First-principles data

According to rev-vdW-DF2, Co(Me-amd) adsorbed on Al/Co-terminated CoAl(110) (Me-amd: N,N'-dimethylacetamidinate) has a shortest bond from adsorbate Co to surface Co of 2.19 Å, a shortest bond from adsorbate Co to surface Al of 2.41 Å, a shortest bond from adsorbate N to surface Al of 2.04 Å, a shortest bond from adsorbate N to surface Co of 2.14 Å, a longest C-N bond length within the adsorbate of 1.48 Å and a C-C bond length within the adsorbate of 1.51 Å.
At the DD-r2SCAN level, a germanium–vacancy defect pair (GeSi–VN) in β-silicon nitride (space group P6_3/m, No. 176) (3-coordinate N site, mean N–Si bond length 1.73 Å, spin-only moments 0 μB (charge +3) and 1 μB (charge +2)) (remark: one charge is never the lowest (negative U)) shows a mass-weighted displacement ΔQ between the charge states (+3/+2) of 6.12 amu^½ Å and a largest displacement of an atom between the charge states (+3/+2) of 0.69 Å.
At the r2SCAN+rVV10 level, the reaction BH3(g) + Cl* → BH2* + HCl(g) (exchange with a surface group; the two bonds swap partners) at a surface Ge atom next to Si on Cl-covered Si(001)-2×1 (2.36 nm² cell) (remark: its k-points omit Γ, so the gap may be too wide) shows a highest occupied level of the slab (before the step, relative to vacuum) of -6.40 eV, a lowest unoccupied level of the slab (before the step, relative to vacuum) of -4.56 eV and a highest occupied level of the slab (after the step, with any gaseous product gone, relative to vacuum) of -6.30 eV.
At the HSE06 (relaxed in HSE06) + transition-state theory with r2SCAN prefactors level, interstitial H in amorphous InGaZnO4 of low density (5.24 g/cm³) (168-atom sample no. 3) (remark: a learned potential made the glass; the activation energy is too high, to judge by measurements) shows a log10 of the defect's diffusivity in cm²/s (at 100 °C, Fermi level at the conduction band minimum, with trapping at charge -1) of -18.5, a log10 of the defect's diffusivity in cm²/s (at 200 °C, Fermi level at the conduction band minimum, with trapping at charge -1) of -15.2, a log10 of the defect's diffusivity in cm²/s (at 300 °C, Fermi level at the conduction band minimum, with trapping at charge -1) of -13.0 and a log10 of the defect's diffusivity in cm²/s (at 400 °C, Fermi level at the conduction band minimum, with trapping at charge -1) of -11.4.
According to ωB97M-V//ωB97X-D3(BJ), the gas-phase ion-pair dissociation e⁻ + TiCl3(O2CH) → TiCl2(O2CH)⁺ + Cl⁻ + e⁻ (remark: not checked against measurements) has a thermochemical threshold energy at 0 K of 7.91 eV.
According to transition-state theory on optB88-vdW//r2SCAN+rVV10, H2 adsorbed on amorphous TiO2 with 4.1 OH per nm², carrying the product of O-H* + MoOF4 → O-MoOF3* + HF (1.46 nm² cell, gas at 10 Pa) (remark: not checked against measurements; one patch of a glass that a learned potential made; the reference surface relaxed to a lower form) has a log10 of the equilibrium fractional coverage by the intact molecule, ignoring reactions (250 °C) of -8.3.
At the r2SCAN ΔSCF on r2SCAN+rVV10 geometries level, a C atom (bonded to 3 H and Al; C-Al 1.99 Å; one of 2 alike) of intact adsorbed AlMe3 on α-cristobalite SiO2(101) with 4.9 Q³ silanols/nm² (θ = 0.61 nm⁻²) (remark: its lab check passed, but had no case like this) shows a core-level C 1s binding energy (from the vacuum level of the adsorbate-free surface, calibrated to one measured line) of 288.54 eV.
According to r2SCAN + a Boltzmann size-effect model, orthorhombic RuSb (space group Pnma, No. 62) ((111) surface orientation, in-plane transport direction orthogonal to [1-10], no grain boundaries, purely diffuse surface scattering) (remark: not checked against measurements; its bulk resistivity comes from a calculation that missed its lab check) has a square-wire resistivity at 295 K (5 nm wide) of 96.8 μΩ cm, a square-wire resistivity at 295 K (10 nm wide) of 81.9 μΩ cm and a square-wire resistivity at 295 K (20 nm wide) of 74.8 μΩ cm.
According to r2SCAN+rVV10, a short-circuited SrRuO3/PbTiO3/SrRuO3 (001) capacitor with a tetragonal P4mm film and SrO-terminated electrodes (17 cation planes thick, ending in TiO2, cubic perovskite SrRuO3 strained to fit the film, abrupt single-domain model, with Al in place of all the outermost cations at its top interface, polarized toward the top interface, reached by spontaneous reversal from the opposite polarity) (remark: the same calculation in HSE06 missed its lab check; sensitive to spin; carriers spilled into the film in r2SCAN+rVV10, so barriers and fields reflect a pinned band edge, not the interface) has an electron barrier (interface that the polarization points away from) of 2.06 eV, an electron barrier (interface that the polarization points toward) of 1.12 eV, a hole barrier (interface that the polarization points away from) of -0.06 eV and a hole barrier (interface that the polarization points toward) of 0.89 eV.
At the r2SCAN+rVV10 level, Re on Ag(100) in pseudomorphic registry shows a biaxial misfit strain (positive if stretched) (against fcc (100) at the same volume per atom) of 5.1 %.
According to r2SCAN+rVV10, pyridine adsorbed on GaN(0001), with OH on three in four of the top Ga atoms and H2O on the rest (undissociated, 0.95 molecules/nm²) (remark: the slab has an unscreened polarization field; the surface is metastable, as it has a lower form) has a deformation energy of the surface of 2.28 eV, a deformation energy of the adsorbate of 0.08 eV, an interaction energy of the deformed adsorbate and surface of -3.12 eV and a nonlocal dispersion term of the adsorption energy of -0.28 eV.
According to HSE06-D3(BJ)//r2SCAN+rVV10, the reaction MoCl5 → MoCl4* + Cl* at a full inhibitor layer of 1,2,4-triazole (bound by triazole + OH* → C2H2N3* + H2O; 2.7 per nm²) on amorphous Al2O3 film surface with an areal OH density of 7.2/nm² (in-plane cell area 1.11 nm²) (remark: not checked against measurements; from a constrained structure, not a true saddle; one patch of a glass that a learned potential made; the slab has a lower form; the top may be a constrained point on the way into the layer) has a transition-state energy (relative to the separated reactants) of -0.87 eV, an activation barrier (from the adsorbed state) of 0.89 eV and a shift of the transition-state energy by the inhibitor (inhibited less uninhibited surface, each at its best site) of 1.10 eV.
According to transition-state theory on optB88-vdW//r2SCAN+rVV10, the reaction AlEt3 → C6H14Al* + H* (by C-H scission; AlEt3 = triethylaluminium) on bare Cu(111) surface (0.88 nm² surface unit cell, gas-phase pressure of 10 Pa) (remark: r2SCAN+rVV10 missed its lab check on sticking probabilities; crowded by its periodic images) has a Arrhenius activation energy of the reaction from the adsorbed state (250 °C) of 0.79 eV, a log10 of the rate constant of the reaction from the adsorbed state in s⁻¹ (250 °C) of 5.7, a log10 of the reverse rate constant in s⁻¹ (250 °C) of 9.1 and a log10 of the reaction probability per collision (250 °C) of -2.5.
At the transition-state theory with Eckart tunneling on PW6B95-D3(BJ)//ωB97X-D3(BJ) level, the gas-phase protolysis MoO2Br2 + CH3CH(CH3)OH → MoO2(CH3CH(CH3)O)Br + HBr (remark: the same calculation in ωB97M-V missed its lab check on rates) shows a log10 of the rate constant in cm³ molecule⁻¹ s⁻¹ (100 °C, high-pressure limit) of -19.6, a log10 of the rate constant in cm³ molecule⁻¹ s⁻¹ (200 °C, high-pressure limit) of -18.7, a log10 of the rate constant in cm³ molecule⁻¹ s⁻¹ (300 °C, high-pressure limit) of -18.2 and a log10 of the rate constant in cm³ molecule⁻¹ s⁻¹ (400 °C, high-pressure limit) of -17.8.
At the HSE06 on r2SCAN+rVV10 geometries level, Si-substituted GaN in the zinc blende structure, 6.25% of cation sites, charge-balanced by empty cation sites (2.08% of cation sites) (fully relaxed Ga44Si3N48 supercell, one special quasi-random structure) (remark: not checked against measurements) shows a highest filled level relative to the wurtzite phase's (aligned at the anions) of -0.20 eV and a lowest empty level relative to the wurtzite phase's (aligned at the anions) of -0.18 eV.
At the ωB97M-V/SMD//B3LYP-D4 level, H3PO4-assisted hydrolysis of the Si–N bond in the silicon nitride cluster model Si(NH2)F2-NH2 in aqueous solution (associative pathway, 3 additional explicit waters, etchant concentration 1 mol/L) (remark: this method missed its lab check; ωB97M-V's Si-N barriers are far below those from measured etch rates) shows a gas-phase electronic part of the Gibbs energy barrier at 25 °C of 97.5 kJ/mol, a continuum solvation part of the Gibbs energy barrier at 25 °C of -18.1 kJ/mol, a zero-point part of the Gibbs energy barrier at 25 °C of -11.4 kJ/mol, a thermal enthalpy part of the Gibbs energy barrier at 25 °C of 3.1 kJ/mol and an entropic (-TΔS) part of the Gibbs energy barrier at 25 °C of -8.9 kJ/mol.
At the DFT-r2SCAN level, zinc-blende SiC (3C, F-43m) with 6.25% Al substitution on the Si sublattice (3.0×10²¹ dopants/cm³) (neutral dopants arranged periodically, fixed undoped r2SCAN cell, without spin-orbit interaction) (remark: not checked against measurements) shows a band velocity relative to the undoped band's (corrected for the array's band folding, at the Fermi surface) of 0.94, a spectral weight kept by the unfolded band (at the Fermi surface) of 79 %, a share of the band on Al (at the Fermi surface) of 4.2 % and a share of the band on the replaced atom before doping (at the Fermi surface) of 1.7 %.
At the r2SCAN+rVV10 level, the reaction C3H9OSi* + H* → C3H10OSi at a full inhibitor layer of (dimethylamino)trimethylsilane (bound by SiMe3(NMe2) + H* → SiC3H9* + C2H7N; 2.5 per nm²) on amorphous HfO2 film surface with an areal OH density of 6.7/nm² (in-plane cell area 1.19 nm²) (remark: this method missed its lab check on layers' densities and losses; one patch of a glass that a learned potential made) shows an activation barrier of 0.80 eV, a reaction energy (to the adsorbed products) of 0.79 eV, a reaction energy (to the separated products) of 2.28 eV and a desorption energy of the gaseous product of 1.49 eV.
According to DFT-r2SCAN, an In atom (bonded to 6 O; 3.43 Å from the defect) at an O vacancy (charge +2; the missing O was bonded to 1 In and 2 Ga; nearest metals Ga at 2.0 Å, In at 2.1 Å, Ga at 2.3 Å, Zn at 2.7 Å and In at 3.4 Å) in amorphous In-Ga-Zn oxide (In:Ga:Zn = 3:1:1) (remark: not checked against measurements; a learned potential made the glass; without the cell's charged background, about 0.2 eV higher per unit of positive charge; with the core hole its sign may differ) has an initial-state In 1s binding-energy shift (relative to its element's mean in the defect-free film) of 0.01 eV and an initial-state In 1s binding-energy shift (relative to the same atom without the defect) of 0.08 eV.
According to ωB97M-V//r2SCAN+rVV10, the etch step HF(g) → F (on 1 Sn) + H (on 1 O) (HF splitting its H-F bond, starting over Sn and O) on adsorbate-free rutile-type SnO2(110) (1.29 nm² slab cell) (remark: not checked against measurements; sensitive to the slab's thickness) has a reaction energy (from the separated reactants to the product) of -2.31 eV.
According to PBEsol on r2SCAN geometries, low-density a-SiO2 with one extra Na atom (energetically preferred site of each cell, arithmetic mean over cells) (remark: not checked against measurements; the glass is a bond-switching model; charge or spin leaves the guest in some cells) has a transition level above valence band (+1/0) of 5.14 eV.
According to r2SCAN+rVV10, wurtzite AlN with 16.7% Ca and 16.7% Si on the cation sublattice ((0001) thin film under -2% biaxial strain, one quasirandom Al32Ca8Si8N48 supercell) has a mean Born effective charge of N (perpendicular to c) of -2.60 e and a mean Born effective charge of N (along c) of -2.70 e.
At the LAK on r2SCAN geometries level, Sb-doped Si (Fd-3m, 9.2×10²⁰ cm⁻³, 1.85 at.% substitutional Sb) (neutral dopants arranged periodically, fixed undoped r2SCAN cell, without spin-orbit interaction) (remark: the same calculation in HSE06 missed its lab check) shows a Fermi level above the valence band edge of 1.367 eV, an optical effective mass of the electrons of 0.380 m_e and a unscreened plasma energy of 1.82 eV.
According to RPBE//rev-vdW-DF2, SiF2CH3 on the Co/Si-terminated (100) surface of CoSi (remark: the same calculation in rev-vdW-DF2 missed its lab check) has a formation energy (against CH4(g), SiH4(g), HF(g) and H2(g)) of -2.43 eV.
At the DFT (LDA) level, a stack of MoSe2, MoSe2 and WSe2 (bottom to top) in AbA BaB AbA stacking (sites lettered from the bottom, anions in capitals, strained to a common lattice) (remark: not checked against measurements) shows a spacing between the facing atomic planes of layers 1 and 2 (from the bottom) of 3.051 Å and a spacing between the facing atomic planes of layers 2 and 3 (from the bottom) of 3.060 Å.
According to DFT-HSE06, nitrogen substituting for oxygen in amorphous gallium zinc oxide with Ga:Zn = 2:1 (at the oxygen site whose three bonds to gallium measured 1.89, 1.93 and 1.96 Å before defect formation) (remark: a learned potential made the glass; not checked against measurements, and a related check on crystals missed; one site in one model; includes a lasting rearrangement of the glass) has a transition level above valence band (+1/-1) of 1.26 eV.
According to DFT-r2SCAN, an O atom (bonded to 2 Ga and 1 Zn; to 3 Ga without the defect; 3.82 Å from the defect) at interstitial H (charge -1; as a hydroxyl; nearest metals Ga at 2.3 Å, Zn at 2.4 Å, Ga at 2.7 Å, Ga at 2.8 Å and Zn at 2.9 Å) in amorphous gallium zinc oxide with an atomic Ga:Zn ratio of 1:2 (remark: not checked against measurements; a learned potential made the glass; metals trap two of the electrons, and in HSE06 such forms are almost never as stable as charge +1; without the cell's charged background, about 0.2 eV higher per unit of positive charge; with the core hole its sign may differ) has an initial-state O 1s binding-energy shift (relative to its element's mean in the defect-free film) of -0.58 eV and an initial-state O 1s binding-energy shift (relative to the same atom without the defect) of -1.01 eV.
At the r2SCAN+rVV10 level, Al substituting for Hf at the 180° domain wall on (010) in ferroelectric orthorhombic (Pca2_1) Hf0.5Zr0.5O2 (Pbca-like wall with tetragonal mode reversed and polar layers in registry, layered cation order along c, q = -1, defect at (0, 0, 0) in the nonpolar parent cell, one defect per 53 Å² of wall) (remark: not checked against measurements; uncorrected for its images' field, which can attract the wall) shows a binding energy to the wall (positive if they attract) of 0.015 eV and a size of its energy difference between the two domains of 0.003 eV.
According to ωB97M-V/SMD//B3LYP-D4 with no outer waters, the aqueous conversion of [Zn(C2HO4)(H2O)4]⁺ (octahedral, singlet, ligand bound by 2 carboxyl O, protonated at carboxyl O) to [Zn(C2HO4)(H2O)5]⁺ (octahedral, singlet, ligand bound by 1 carboxyl O, protonated at carboxyl O) (balanced by liquid water; ligand, in any protonation state: oxalate) (remark: not checked against measurements) has a standard Gibbs energy change at 25 °C of 8.5 kJ/mol.
According to HISS, F interstitial in amorphous In-Ga-O (In:Ga = 1:5) (fluoride site in the -1 state, F bound to 2 In (2.15, 2.30 Å), E_F at the CB edge, ref. ½F2) (remark: a learned potential made the glass; not checked against measurements; one site in one model) has a formation energy (charge -1) of -3.58 eV.
According to rev-vdW-DF2, untwisted double-layer WSe2 with staggered AbA BcB stacking order (vertical pressure P_z = 2 GPa, site labels in bottom-up order, uppercase anions) (remark: not checked against measurements; sensitive to the choice of valence shells) has an interlayer spacing between the facing atomic planes of 2.976 Å.
At the r2SCAN+rVV10 level, the reaction Sc-O + H2O → Sc-OH + H-O of one molecule with one Sc-O bond in Sc2O3 (amorphous) (at one 2.31 Å bond picked as typical, with the attacked Sc bonded to 7 O, and the leaving O to 4 Sc at angles of 90°, 100° and 132° to the bond, at the transition state) (remark: a learned potential made the glass; other bonds change too; a higher saddle may lie on the way) shows a distance from the attacked Sc to the leaving O of 2.58 Å, a distance from the attacked Sc to the molecule's O of 2.71 Å, a distance from the molecule's O to the transferred H of 1.00 Å and a distance from the leaving O to the transferred H of 1.64 Å.